Relaxed structures from a DFT study of an O vacancy near the interface of Al2O3 on As-terminated GaAs(001)

They can include metastable forms and reference structures, such as a clean host or a free molecule. Learned potentials proposed many of the starting structures, and made any amorphous part.

A periodic cell (Al112As112Ga96H8O155, charge +2), relaxed in HSE06:
483
Lattice="11.3358 11.3358 0 -11.3358 11.3358 0 -0.0883 -0.3394 31.3893" pbc="T T T"
As -1.703 3.469 0.044
As -1.707 14.805 0.025
As 1.136 6.52 0.248
As -3.791 7.339 0.321
As -7.711 14.858 0.253
As 3.61 14.854 0.275
As 1.1 17.847 0.257
As -3.795 18.669 0.295
As -10.469 11.748 0.377
As 0.87 11.754 0.388
H 0.063 5.464 0.477
H 0.033 16.795 0.517
As -1.009 21.367 0.547
As -0.999 10.028 0.57
As -6.476 10.16 0.744
As 4.857 10.152 0.744
As -4.771 11.927 0.917
As 6.564 11.924 0.906
Ga -2.746 5.295 1.395
Ga -2.761 16.631 1.38
Ga -0.166 2.536 1.635
Ga -0.171 13.876 1.625
Ga 2.717 5.278 1.686
Ga -5.956 14.022 1.743
Ga 5.381 14.016 1.743
Ga 2.701 16.622 1.691
Ga 0.054 8.066 1.796
Ga 0.037 19.411 1.795
Ga -5.442 8.189 1.886
Ga 5.901 8.175 1.874
Ga -8.583 11.029 1.878
Ga 2.758 11.028 1.882
Ga -2.759 10.947 2.08
Ga 8.576 10.946 2.069
As 4.239 6.744 3.044
As -4.264 15.32 2.988
As 7.07 15.322 2.984
As 4.232 18.084 3.044
As -1.484 6.688 3.111
As -1.496 18.023 3.106
As 1.331 3.864 3.151
As 1.445 9.49 3.24
As 1.319 15.202 3.152
As 1.439 20.826 3.239
As -7.213 12.513 3.274
As -1.401 12.512 3.291
As 4.125 12.512 3.274
As 9.936 12.503 3.29
As 7.147 9.543 3.443
As -4.191 9.548 3.454
Ga -5.684 16.67 4.498
Ga 5.649 16.671 4.493
Ga -0.06 5.303 4.559
Ga 2.874 8.081 4.614
Ga 0.002 10.979 4.622
Ga 5.604 11.046 4.646
Ga -2.933 13.921 4.573
Ga 8.404 13.921 4.563
Ga -0.07 16.643 4.559
Ga 2.867 19.418 4.616
Ga 0.001 22.31 4.628
Ga -2.779 8.051 4.713
Ga -5.735 11.051 4.657
Ga -8.622 13.884 4.688
Ga 2.711 13.887 4.68
Ga -2.781 19.385 4.712
As -1.486 3.935 6.021
As -4.305 6.69 6.037
As 1.396 6.696 5.995
As -7.123 9.572 6.035
As 4.216 9.573 6.029
As -4.289 12.466 6.026
As 7.045 12.467 6.011
As -7.108 15.295 5.999
As -1.487 15.273 6.028
As 4.224 15.296 5.992
As -4.305 18.028 6.043
As 1.392 18.029 5.997
As -1.397 9.558 6.053
As -9.967 12.398 6.08
As 1.371 12.399 6.074
As -1.397 20.886 6.058
Ga -0.079 2.491 7.444
Ga 0.02 8.135 7.439
Ga -5.693 8.161 7.44
Ga 5.644 8.17 7.44
Ga -2.859 11.002 7.422
Ga 8.47 11.005 7.408
Ga -0.071 13.828 7.443
Ga -5.714 13.869 7.438
Ga 5.62 13.868 7.424
Ga 0.021 19.464 7.45
Ga -2.884 5.311 7.474
Ga 2.807 5.332 7.455
Ga -8.533 10.983 7.478
Ga 2.807 10.985 7.471
Ga -2.882 16.652 7.481
Ga 2.806 16.664 7.453
As -1.439 6.747 8.847
As 7.059 9.598 8.846
As 1.367 3.904 8.852
As 4.215 6.773 8.866
As -4.273 9.583 8.853
As 1.397 9.551 8.877
As -7.106 12.431 8.86
As -1.463 12.409 8.877
As 4.236 12.431 8.852
As 9.858 12.407 8.868
As -4.297 15.244 8.894
As 1.376 15.233 8.857
As 7.034 15.236 8.883
As -1.437 18.078 8.863
As 4.217 18.096 8.87
As 1.398 20.884 8.888
Ga -0.051 5.32 10.276
Ga -2.855 8.154 10.266
Ga 2.808 8.166 10.316
Ga -5.677 11.02 10.271
Ga -0.041 10.961 10.268
Ga 5.659 11.032 10.28
Ga -8.544 13.834 10.272
Ga -2.873 13.828 10.301
Ga 2.81 13.83 10.274
Ga 8.442 13.815 10.299
Ga -0.044 16.64 10.285
Ga -5.698 16.703 10.275
Ga 5.634 16.68 10.279
Ga -2.852 19.517 10.256
Ga 2.816 19.491 10.321
Ga -0.063 22.295 10.26
As -9.98 12.384 11.64
As -1.506 3.937 11.696
As -4.249 6.725 11.704
As 1.377 6.719 11.707
As -7.085 9.609 11.7
As -1.471 9.563 11.714
As 4.231 9.622 11.691
As -4.257 12.405 11.738
As 1.404 12.365 11.657
As -7.127 15.298 11.672
As -1.486 15.259 11.733
As 4.225 15.272 11.696
As 1.377 18.047 11.709
As -4.26 18.113 11.687
As -1.481 20.91 11.724
As 7.068 12.407 11.759
Ga -0.103 2.449 13.01
Ga -0.044 13.754 13.022
Ga -0.075 8.104 13.101
Ga -5.631 8.19 13.069
Ga 5.685 8.237 13.069
Ga -8.553 11.012 13.079
Ga 2.83 11.018 13.143
Ga -5.664 13.919 13.052
Ga 5.668 13.901 13.12
Ga 2.797 16.649 13.14
Ga -0.081 19.437 13.096
Ga -2.914 5.296 13.215
Ga 2.791 5.323 13.151
Ga -2.853 10.974 13.179
Ga 8.478 10.984 13.213
Ga -2.882 16.729 13.175
As 1.339 3.788 14.425
As -7.171 12.577 14.397
As 1.368 15.11 14.444
As 4.272 6.838 14.481
As 1.353 9.536 14.472
As 4.236 12.525 14.522
As 4.281 18.151 14.482
As 1.36 20.86 14.451
As -1.434 6.693 14.612
As -4.264 9.53 14.631
As 7.023 9.553 14.63
As -1.382 12.382 14.553
As 9.932 12.431 14.551
As -4.342 15.333 14.585
As 7.018 15.223 14.702
As -1.438 18.085 14.654
Ga -5.832 11.095 15.716
Ga -2.71 14.002 15.84
Ga -0.132 5.032 15.912
Ga 2.794 8.179 15.898
Ga 5.645 11.131 15.94
Ga -0.083 16.422 15.885
Ga 2.823 19.535 15.875
Ga 0.093 22.325 15.917
Ga 5.461 5.361 16.021
Ga 0.048 10.936 15.992
Ga -8.571 13.862 15.987
Ga 2.794 13.86 16.023
Ga 5.463 16.663 16.019
Ga -2.761 8.117 16.115
Ga 8.518 13.759 16.105
Ga -2.793 19.584 16.12
As 1.908 6.074 16.998
As -4.164 12.374 16.998
As 1.934 17.441 16.996
As -7.664 10.239 17.151
As 3.662 10.189 17.185
As 9.549 10.18 17.168
As 3.672 4.384 17.431
As 1.851 11.941 17.444
As -9.478 11.966 17.396
As -1.237 3.601 17.515
As -4.34 6.71 17.516
As -1.047 9.342 17.53
As -1.202 14.944 17.461
As 3.672 15.729 17.458
As -4.271 18.026 17.5
As 7.027 12.343 17.589
H 5.928 13.421 17.79
Al -2.988 10.527 18.035
H -4.903 13.05 18.133
H 1.474 6.363 18.417
H 1.45 17.721 18.399
Al -2.712 5.197 18.561
Al -2.634 16.539 18.564
O -3.9 10.126 19.423
Al -1.301 21.164 19.43
Al 4.235 10.224 19.524
Al -7.132 10.276 19.502
O -1.718 6.143 19.64
Al 6.459 7.376 19.73
Al -4.939 7.536 19.731
O -1.606 17.418 19.697
O -6.344 8.753 20.043
O -0.431 19.656 19.975
O -3.16 4.306 20.128
O 5.13 8.734 20.083
O 8.411 10.114 20.15
O 2.435 10.348 20.139
O 5.282 11.602 20.117
O -6.11 11.67 20.148
O -3.13 15.583 20.089
O 2.51 7.504 20.221
O -8.79 10.343 20.174
Al 7.274 11.445 20.297
Al 1.667 12.054 20.336
O -8.657 13.399 20.291
O 2.833 13.429 20.251
O 2.223 18.835 20.264
O 0.114 7.642 20.389
Al 1.395 8.863 20.411
Al -9.885 11.954 20.439
O 0.343 13.299 20.423
O -5.905 14.583 20.409
Al 1.185 20.43 20.411
O 0.048 21.997 20.43
O 5.247 6.214 20.517
O -6.178 6.301 20.493
Al -4.318 11.339 20.533
O -3.24 12.791 20.474
O 5.518 14.612 20.453
O 0.243 2.002 20.642
O 8.253 12.916 20.583
Al -6.971 13.17 20.612
Al 4.519 13.154 20.597
O 0.377 15.968 20.61
O 0.288 4.699 20.652
Al -7.408 7.545 20.742
Al -4.129 14.353 20.745
O 2.758 4.81 20.825
Al 1.311 6.164 20.75
Al 4.105 7.497 20.824
O 7.792 7.726 20.806
O -3.582 7.79 20.831
Al 1.546 17.263 20.82
Al -1.508 4.762 20.893
Al -1.641 7.394 20.878
Al 7.274 14.392 20.855
Al 1.571 14.641 20.949
Al -1.439 16.043 20.881
O 2.864 16.063 20.865
Al -1.724 18.722 20.939
Al 1.5 3.389 20.951
Al -1.327 12.906 20.982
Al 4.511 4.698 21.116
Al 4.631 16.067 21.165
Al -1.359 1.663 21.307
O -0.946 11.368 21.616
Al 7.908 9.235 21.857
O -1.616 14.449 21.905
O -1.687 3.266 22.068
O -1.706 8.808 22.105
O 7.208 10.905 22.134
O -1.664 6.028 22.157
Al -3.475 8.918 22.175
O 1.151 9.195 22.16
O -3.989 10.665 22.166
O 1.82 12.052 22.229
O -1.607 17.299 22.173
O -1.704 20.211 22.17
O 1.07 20.403 22.184
O -9.549 11.958 22.293
O -6.929 13.019 22.372
O 4.434 13.034 22.358
Al -0.402 21.46 22.396
O -7.608 7.713 22.481
O 3.836 7.725 22.532
Al -0.43 9.98 22.466
O 10.141 11.735 22.513
O -4.302 14.187 22.535
O 1.286 17.701 22.537
O 1.348 6.476 22.566
O 7.013 14.224 22.626
O -6.508 15.803 22.837
O 1.483 3.477 22.899
O 1.43 14.774 22.899
O 4.864 15.862 22.883
O 4.127 10.245 22.95
O -7.107 10.261 22.95
Al -7.929 11.707 23.038
Al 3.418 11.75 23.03
Al 2.032 19.237 23.043
Al 2.131 7.989 23.054
O 6.729 8.516 23.161
O -4.728 8.397 23.328
Al 5.011 8.861 23.285
Al -2.707 14.294 23.293
Al -2.764 3.045 23.446
Al -6.471 8.772 23.354
Al -5.882 14.009 23.387
Al 5.462 13.93 23.471
Al 1.355 1.823 23.563
Al 1.328 13.131 23.596
Al 1.335 5.107 23.682
Al 1.297 16.387 23.728
Al -3.78 11.441 23.773
Al 7.516 11.538 23.773
Al -1.791 5.906 23.884
O -2.515 12.685 23.932
Al -1.799 17.195 23.905
O -0.186 10.395 24.181
O -0.123 21.664 24.198
O 8.632 12.866 24.259
O -2.811 15.704 24.323
O -2.845 4.495 24.391
O -2.513 7.389 24.444
O -5.218 12.228 24.368
O 5.996 12.22 24.384
O -2.566 18.676 24.44
Al 10.055 11.737 24.536
O -8.593 12.464 24.5
O 2.732 12.472 24.496
O -0.025 1.794 24.604
Al 4.609 5.032 24.588
O -0.227 5.356 24.634
O 2.784 5.614 24.602
O 8.673 10.392 24.561
Al 4.579 16.352 24.615
O 2.753 16.922 24.6
O 2.095 8.615 24.7
O -2.667 10.337 24.664
O -0.032 13.056 24.688
O -0.242 16.671 24.672
O 2.039 19.812 24.691
Al 6.816 7.615 24.792
Al -1.308 11.692 24.843
O 5.024 8.254 24.948
O -6.317 14.636 24.94
Al -4.745 7.624 24.985
O -6.491 8.215 25.024
O 4.945 14.624 24.969
O -5.019 17.222 24.968
O -5.071 5.893 25.087
Al -2.194 20.194 25.321
Al -2.235 8.787 25.437
Al 0.776 9.602 25.429
Al 0.769 20.856 25.415
Al 3.594 8.916 25.783
Al -3.83 16.145 25.788
Al -3.826 4.861 25.865
Al -7.921 9.03 25.879
O -7.075 10.596 25.93
O 4.144 10.57 25.983
Al 5.556 11.649 26.01
Al -5.701 11.686 25.997
O 7.614 8.479 26.245
Al -8.462 11.883 26.184
Al 2.806 11.927 26.207
O -3.791 8.433 26.324
O -0.6 8.779 26.306
O -0.6 20.067 26.294
Al -0.008 1.971 26.385
Al 2.746 5.981 26.411
O -9.389 10.318 26.397
Al 2.732 17.357 26.395
O 4.177 5.006 26.465
Al -0.508 5.091 26.461
O 1.686 10.585 26.459
O 10.324 11.835 26.5
Al 0.013 13.325 26.503
O 4.135 16.345 26.494
Al -0.516 16.452 26.521
O -2.336 5.607 26.621
O -1.097 11.883 26.615
O -2.372 16.908 26.558
Al -6.571 14.694 26.721
Al 4.73 14.698 26.744
O 1.715 1.847 26.82
O -6.856 12.837 26.822
O 4.444 12.829 26.847
O 1.75 13.331 26.825
O 3.175 7.659 26.948
O 6.935 11.313 26.922
O -4.331 11.369 26.94
O -0.712 3.448 26.957
O 1.133 5.589 26.953
O -0.747 14.799 26.991
O -4.758 15.13 26.954
O 6.551 15.143 26.976
O 1.142 16.939 26.968
O 3.146 19.005 26.997
Al 7.726 8.396 27.975
Al -3.636 8.356 28.06
Al -0.224 8.683 28.138
Al -0.218 20.005 28.121
Al 10.337 11.634 28.272
Al -2.527 16.975 28.341
Al -2.492 5.614 28.401
Al -1.009 11.646 28.387
O -7.54 14.473 28.404
O 3.758 14.474 28.442
O -3.905 6.689 28.526
O -3.918 18.07 28.47
Al 1.716 2.329 28.568
O -1.939 8.592 28.632
Al 6.933 11.426 28.637
Al 1.795 13.745 28.585
O -0.799 16.869 28.59
O -1.924 19.928 28.617
O -0.126 1.755 28.724
O -0.78 5.483 28.684
O 1.042 7.605 28.662
O 0.166 10.323 28.734
Al -4.395 11.457 28.66
Al -6.881 12.722 28.743
O -0.095 13.107 28.695
Al -4.521 14.896 28.738
Al 6.815 14.877 28.747
O 1.043 18.95 28.701
O 0.209 21.664 28.657
Al 2.954 7.698 28.752
Al 4.45 12.705 28.754
Al 2.964 19.028 28.788
O -2.851 3.983 28.874
Al 1.049 5.717 28.89
O -2.858 15.359 28.878
Al 1.044 17.08 28.906
O 2.916 5.877 29.011
O -6.191 11.082 28.988
O 5.133 11.07 29.004
O -5.09 13.25 28.985
O 6.234 13.235 28.977
Al -0.775 3.52 29.081
O 1.082 3.874 29.136
O 8.801 11.328 29.09
O -8.662 12.212 29.059
O 2.665 12.225 29.06
Al -0.789 14.877 29.057
O 2.915 17.222 29.087
O -4.241 9.515 29.249
O 7.114 9.518 29.209
O -2.551 11.331 29.167
O 1.054 15.246 29.151
O -6.485 7.771 29.303
O 4.823 7.78 29.288
O -8.382 9.416 29.385
O 2.925 9.419 29.365
O -5.666 16.192 29.383
O 5.669 16.168 29.418
Al 3.912 4.477 29.609
Al -9.575 10.734 29.564
Al 1.752 10.752 29.562
Al 6.107 6.57 29.728
Al -6.564 9.532 29.747
Al 4.733 9.53 29.75
Al 3.91 15.819 29.653
Al -5.231 6.543 29.773
Al -2.557 9.7 30.006
Al 8.796 9.713 29.955
H 6.853 11.752 30.839
H -4.49 11.767 30.85

A periodic cell (Al112As112Ga96H8O155, charge +1, net moment 1 μB), relaxed in HSE06:
483
Lattice="11.3358 11.3358 0 -11.3358 11.3358 0 -0.0883 -0.3394 31.3893" pbc="T T T"
As -1.7 3.471 0.046
As -1.7 14.812 0.023
As 1.138 6.532 0.257
As -3.794 7.332 0.32
As -7.716 14.875 0.258
As 3.612 14.86 0.28
As 1.106 17.85 0.26
As -3.807 18.666 0.3
As -10.463 11.753 0.383
As 0.864 11.751 0.385
H 0.066 5.475 0.489
H 0.04 16.798 0.526
As -1.002 10.027 0.566
As -1.002 21.373 0.558
As -6.472 10.163 0.745
As 4.859 10.154 0.737
As -4.77 11.934 0.916
As 6.565 11.928 0.908
Ga -2.743 5.296 1.395
Ga -2.761 16.634 1.377
Ga -0.162 2.543 1.637
Ga -0.165 13.883 1.622
Ga 2.716 5.291 1.694
Ga -5.958 14.031 1.738
Ga 5.383 14.022 1.743
Ga 2.711 16.629 1.693
Ga 0.055 8.07 1.803
Ga 0.045 19.413 1.799
Ga -5.437 8.191 1.886
Ga 5.899 8.183 1.878
Ga -8.578 11.033 1.882
Ga 2.761 11.031 1.876
Ga -2.757 10.954 2.076
Ga 8.58 10.954 2.073
As 4.241 6.752 3.05
As -4.261 15.325 2.986
As 7.075 15.325 2.989
As 4.238 18.091 3.049
As -1.484 6.692 3.115
As -1.494 18.028 3.105
As 1.334 3.87 3.158
As 1.448 9.498 3.241
As 1.326 15.208 3.152
As 1.446 20.831 3.244
As -7.208 12.52 3.275
As -1.396 12.517 3.286
As 4.127 12.516 3.273
As 9.941 12.51 3.295
As 7.15 9.549 3.446
As -4.186 9.553 3.453
Ga -5.677 16.677 4.498
Ga 5.655 16.677 4.496
Ga -0.057 5.311 4.563
Ga 2.877 8.09 4.616
Ga 0.008 10.988 4.62
Ga 5.608 11.053 4.647
Ga -2.926 13.928 4.566
Ga 8.41 13.928 4.569
Ga -0.065 16.648 4.556
Ga 2.875 19.426 4.621
Ga 0.008 22.317 4.633
Ga -2.773 8.059 4.714
Ga -5.728 11.058 4.654
Ga -8.616 13.892 4.691
Ga 2.716 13.893 4.68
Ga -2.776 19.391 4.713
As -1.48 3.943 6.027
As -4.298 6.699 6.041
As 1.402 6.704 5.997
As -7.114 9.58 6.037
As 4.221 9.581 6.032
As -4.28 12.475 6.021
As 7.05 12.473 6.014
As -7.099 15.303 6
As -1.482 15.278 6.024
As 4.229 15.301 5.993
As -4.298 18.034 6.045
As 1.397 18.035 5.996
As -1.389 9.567 6.052
As -9.959 12.406 6.085
As 1.376 12.406 6.074
As -1.391 20.891 6.061
Ga 0.029 8.146 7.439
Ga -5.683 8.172 7.445
Ga 5.651 8.177 7.441
Ga -2.85 11.015 7.417
Ga 8.476 11.012 7.412
Ga -0.066 13.835 7.441
Ga -5.699 13.878 7.436
Ga 5.626 13.875 7.427
Ga -0.07 2.502 7.45
Ga -2.876 5.322 7.48
Ga 2.818 5.343 7.455
Ga -8.522 10.991 7.483
Ga 2.812 10.994 7.473
Ga -2.874 16.656 7.481
Ga 2.811 16.671 7.453
Ga 0.028 19.468 7.452
As -1.426 6.761 8.848
As 7.065 9.604 8.849
As 1.381 3.917 8.854
As 4.223 6.781 8.869
As -4.259 9.599 8.85
As 1.405 9.561 8.88
As -7.087 12.44 8.859
As -1.456 12.418 8.876
As 4.24 12.438 8.854
As 9.864 12.416 8.869
As -4.286 15.249 8.898
As 1.379 15.239 8.855
As 7.04 15.245 8.883
As -1.43 18.079 8.863
As 4.221 18.105 8.867
As 1.407 20.889 8.887
Ga -0.035 5.337 10.279
Ga -2.836 8.177 10.265
Ga 2.819 8.177 10.322
Ga -5.659 11.033 10.277
Ga -0.035 10.972 10.271
Ga 5.665 11.04 10.283
Ga -8.521 13.848 10.268
Ga -2.86 13.835 10.309
Ga 2.811 13.838 10.275
Ga 8.448 13.825 10.301
Ga -0.038 16.642 10.291
Ga -5.686 16.712 10.278
Ga 5.638 16.69 10.276
Ga -2.843 19.52 10.255
Ga 2.823 19.497 10.324
Ga -0.052 22.302 10.258
As -9.953 12.392 11.621
As -1.49 3.949 11.685
As 1.391 6.736 11.718
As -4.24 6.75 11.679
As -7.073 9.619 11.694
As -1.449 9.575 11.729
As 4.239 9.632 11.698
As 1.407 12.373 11.659
As -7.111 15.31 11.679
As -1.473 15.26 11.747
As 4.222 15.282 11.69
As -4.249 18.119 11.69
As 1.381 18.053 11.711
As -1.472 20.915 11.715
As -4.236 12.411 11.752
As 7.07 12.417 11.758
Ga -0.07 2.458 12.984
Ga -0.031 13.754 13.047
Ga -0.048 8.125 13.13
Ga -5.62 8.199 13.062
Ga 5.702 8.248 13.076
Ga -8.539 11.022 13.076
Ga 2.83 11.028 13.148
Ga -5.648 13.929 13.06
Ga 5.662 13.912 13.115
Ga 2.797 16.653 13.146
Ga -0.074 19.449 13.096
Ga -2.902 5.331 13.181
Ga 2.807 5.339 13.162
Ga -2.83 10.979 13.204
Ga 8.489 10.991 13.205
Ga -2.871 16.737 13.183
As 1.353 3.797 14.417
As -7.151 12.578 14.396
As 1.372 20.873 14.443
As 4.291 6.856 14.494
As 1.389 9.549 14.518
As 9.969 12.436 14.504
As 4.216 12.538 14.52
As 1.374 15.115 14.469
As 4.284 18.165 14.467
As -1.425 6.704 14.606
As -4.252 9.525 14.635
As 7.03 9.574 14.629
As -1.352 12.375 14.595
As -4.327 15.341 14.596
As 7.025 15.272 14.639
As -1.433 18.104 14.656
Ga -5.818 11.09 15.721
Ga -0.126 5.04 15.903
Ga 5.67 11.191 15.927
Ga -2.695 14.01 15.857
Ga -0.081 16.445 15.894
Ga 2.836 19.551 15.869
Ga 0.107 22.341 15.911
Ga 5.482 5.379 16.035
Ga 2.845 8.201 15.953
Ga 8.529 13.793 15.984
Ga -8.557 13.867 15.976
Ga 5.468 16.674 15.995
Ga -2.759 8.101 16.131
Ga 0.082 10.926 16.062
Ga 2.81 13.871 16.062
Ga -2.784 19.611 16.126
As 1.927 6.077 16.987
As -4.137 12.357 16.998
As 1.946 17.463 16.989
As -7.649 10.241 17.159
As 9.578 10.191 17.177
As 3.71 10.203 17.297
As 3.687 4.385 17.421
As -9.461 11.977 17.386
As -1.246 3.589 17.463
As -4.351 6.685 17.504
As 1.894 11.921 17.529
As 7.087 12.453 17.457
As -1.209 14.984 17.479
As 3.691 15.758 17.463
As -4.278 18.079 17.518
As -1.028 9.307 17.571
H 5.999 13.552 17.597
Al -2.963 10.518 18.062
H -4.882 13.023 18.134
H 1.489 6.33 18.409
H 1.484 17.765 18.393
Al -2.772 5.109 18.552
Al -2.651 16.584 18.568
Al -1.258 21.166 19.438
O -3.87 10.163 19.46
Al -7.118 10.263 19.522
O -1.841 6.082 19.645
Al 4.586 10.405 19.57
Al -4.979 7.466 19.73
O -1.636 17.466 19.706
Al 6.465 7.399 19.776
O -6.362 8.713 20.046
O -0.406 19.664 20.024
O -3.206 4.204 20.111
O 5.2 8.786 20.103
O -6.116 11.689 20.139
O 5.733 11.707 20.08
O -3.168 15.64 20.091
O 2.398 7.591 20.162
Al 1.059 8.825 20.159
O 8.484 10.073 20.198
O -8.772 10.382 20.181
Al 1.751 12.189 20.295
O -8.66 13.424 20.283
O 2.79 13.684 20.289
O 2.213 18.889 20.268
O -0.011 7.474 20.405
O 0.302 13.354 20.405
O 5.435 14.51 20.447
O -5.934 14.628 20.411
Al 1.211 20.47 20.435
O 0.073 22.014 20.428
O -6.186 6.245 20.479
O 5.171 6.269 20.456
O 3.362 11.283 20.5
Al -4.322 11.397 20.532
Al 7.442 11.42 20.495
Al -9.867 11.972 20.455
O -3.28 12.859 20.453
O 0.256 2.008 20.644
O 8.34 12.91 20.61
Al 4.417 12.969 20.596
Al -6.977 13.194 20.604
O 0.326 16.046 20.623
O 0.242 4.68 20.652
Al 1.257 6.158 20.743
Al 4.026 7.587 20.701
O 2.717 4.84 20.8
Al -7.419 7.484 20.752
O -3.629 7.786 20.817
Al 7.185 14.299 20.813
Al -4.159 14.405 20.75
Al 1.482 17.351 20.838
Al 1.482 3.403 20.947
Al -1.563 4.723 20.897
Al -1.748 7.336 20.886
O 7.784 7.717 20.882
Al -1.483 16.085 20.893
O 2.816 16.208 20.896
Al -1.34 12.968 20.988
Al 1.519 14.737 20.964
Al -1.719 18.747 20.97
Al 4.47 4.756 21.106
Al 4.575 15.985 21.128
Al -1.32 1.681 21.348
O -1.142 11.474 21.763
O -1.655 14.502 21.913
O -1.735 8.829 22.048
Al 7.919 9.174 21.977
O 1.109 9.261 21.962
O -1.666 3.269 22.11
Al -3.504 8.972 22.119
O -1.757 5.995 22.16
O -4.034 10.708 22.162
O 7.305 10.863 22.242
O 1.668 12.088 22.2
O -1.634 17.325 22.192
O -1.68 20.192 22.242
O 1.103 20.453 22.206
O -9.533 11.987 22.301
O 3.799 7.733 22.427
Al -0.457 10.042 22.383
O 4.42 12.932 22.368
O -6.93 13.037 22.365
Al -0.387 21.463 22.435
O 1.321 6.5 22.539
O -7.606 7.704 22.489
O 10.178 11.741 22.543
O -4.325 14.227 22.54
O 6.992 14.154 22.607
O 1.228 17.769 22.561
O -6.532 15.842 22.827
O 1.481 3.496 22.892
Al 2.087 8.067 22.891
Al 3.293 11.659 22.852
O 1.395 14.823 22.907
O 4.829 15.819 22.853
O -7.126 10.259 22.954
Al -7.916 11.723 23.046
Al 2.043 19.267 23.061
O 6.679 8.513 23.227
O 3.98 10.165 23.164
O -4.726 8.415 23.299
Al -6.467 8.777 23.344
Al 4.937 8.798 23.311
Al -2.732 14.317 23.306
Al -2.797 3.03 23.435
Al -5.911 14.059 23.371
Al 5.435 13.844 23.462
Al 1.375 1.849 23.573
Al 1.31 13.159 23.575
Al 1.316 5.139 23.657
Al 1.273 16.43 23.723
Al -3.798 11.468 23.771
Al -1.838 5.888 23.883
Al 7.557 11.533 23.865
Al -1.823 17.214 23.921
O -2.562 12.729 23.991
O -0.197 10.383 24.131
O -0.086 21.684 24.227
O 8.666 12.872 24.289
O -2.83 15.725 24.337
O -2.88 4.475 24.392
O -2.567 7.374 24.449
O -5.244 12.232 24.369
O 6.034 12.219 24.414
O 2.698 12.419 24.422
O -8.577 12.477 24.511
O -2.596 18.68 24.478
O 0.005 1.81 24.628
Al 4.578 5.056 24.591
O -0.257 5.36 24.615
O 2.761 5.589 24.595
O 2.012 8.532 24.588
O -2.678 10.348 24.64
O 8.714 10.39 24.628
Al 10.094 11.749 24.565
Al 4.567 16.324 24.57
O 2.745 16.943 24.58
O -0.054 13.074 24.663
O -0.261 16.694 24.683
O 2.051 19.821 24.715
Al -1.312 11.694 24.792
Al -4.72 7.616 24.95
Al 6.736 7.625 24.854
O 4.944 14.604 24.947
O -6.346 14.659 24.934
O -6.472 8.227 25.018
O 4.924 8.19 24.967
O -5.043 17.22 24.995
O -5.087 5.889 25.069
Al 0.746 9.534 25.342
Al -2.257 8.797 25.411
Al -2.211 20.177 25.367
Al 0.779 20.858 25.445
Al 3.46 8.986 25.747
Al -3.843 16.152 25.799
Al -3.851 4.854 25.859
Al -7.898 9.029 25.882
O -7.071 10.602 25.948
O 4.205 10.565 26.007
Al -5.699 11.698 25.997
Al 5.582 11.651 26.027
Al 2.833 11.869 26.118
Al -8.457 11.886 26.192
O -3.799 8.445 26.317
O 7.578 8.484 26.282
O -0.622 8.772 26.275
O 1.824 10.391 26.348
O -0.598 20.063 26.314
Al 0.013 1.984 26.405
Al -0.521 5.087 26.43
Al 2.714 6.008 26.378
O -9.383 10.324 26.427
Al 2.734 17.362 26.373
O 4.144 5.022 26.478
O 10.348 11.848 26.522
Al 0.008 13.316 26.461
O 4.116 16.324 26.467
Al -0.519 16.453 26.518
O -2.345 5.592 26.618
O -1.067 11.858 26.583
O -2.377 16.9 26.576
Al -6.595 14.711 26.715
Al 4.723 14.686 26.718
O 1.733 1.857 26.837
O -6.852 12.849 26.83
O 4.447 12.83 26.836
O 1.739 13.218 26.81
O 1.105 5.605 26.946
O 3.107 7.684 26.921
O 6.969 11.341 26.94
O -4.328 11.385 26.942
O -0.703 3.456 26.976
O -0.725 14.793 26.982
O -4.78 15.134 26.958
O 6.535 15.14 26.974
O 1.145 16.943 26.961
O 3.16 19.001 26.999
Al -3.631 8.36 28.048
Al 7.718 8.395 28.009
Al -0.222 8.69 28.102
Al -0.217 20.007 28.136
Al 10.349 11.648 28.29
Al -2.496 5.604 28.4
Al -1.003 11.645 28.359
O -7.561 14.475 28.413
O 3.738 14.464 28.43
Al -2.525 16.964 28.355
O -3.901 6.694 28.527
O -3.911 18.064 28.493
Al 1.746 2.347 28.579
O -1.932 8.606 28.616
Al 1.796 13.717 28.558
O -0.794 16.852 28.597
O -1.925 19.931 28.633
O -0.105 1.765 28.742
O -0.792 5.48 28.722
O 1.023 7.611 28.664
Al 2.941 7.708 28.723
O 0.193 10.333 28.684
Al 6.939 11.438 28.652
Al -4.392 11.458 28.658
Al -6.877 12.722 28.742
Al 4.443 12.697 28.734
O -0.101 13.103 28.698
Al -4.534 14.897 28.737
Al 6.8 14.878 28.742
O 1.044 18.945 28.704
O 0.209 21.665 28.676
Al 2.966 19.025 28.787
O -2.869 3.981 28.881
Al 1.036 5.731 28.878
O -2.868 15.349 28.882
Al 1.052 17.07 28.891
O 2.903 5.896 29.018
O -6.187 11.08 28.989
O 5.137 11.069 28.998
O 6.221 13.237 28.987
O -5.095 13.251 28.997
Al -0.758 3.53 29.083
O 1.094 3.89 29.14
O 8.813 11.342 29.109
O -8.652 12.214 29.076
O 2.667 12.219 29.082
Al -0.772 14.865 29.051
O 1.07 15.231 29.13
O 2.914 17.22 29.089
O -4.231 9.518 29.245
O 7.121 9.53 29.236
O -2.54 11.336 29.154
O -6.485 7.773 29.306
O 4.828 7.784 29.265
O -8.382 9.414 29.39
O 2.923 9.417 29.369
O -5.681 16.193 29.383
O 5.656 16.17 29.41
Al 3.893 4.492 29.605
Al -9.569 10.738 29.566
Al 1.753 10.748 29.567
Al 3.899 15.808 29.64
Al 6.096 6.568 29.73
Al -6.566 9.533 29.747
Al 4.732 9.529 29.737
Al -5.232 6.54 29.767
Al -2.546 9.706 29.989
Al 8.807 9.728 29.965
H -4.486 11.764 30.849
H 6.855 11.764 30.843
